{"compound": "orthorhombic Al4MoRu", "space_group": "Cmmm, #65", "system": "(100)-oriented surface, t_film = 4.5 Å", "method": "GGA-PBEsol", "work function [eV]": 4.48}
{"compound": "monoclinic ClCsHORb", "space_group": "Cm, #8", "system": "(010)-oriented surface, t_film = 8.6 Å", "method": "MACE-MPA-0 (machine-learned potential)", "remark": "doubtful", "γ_surf [J/m²]": 0.23}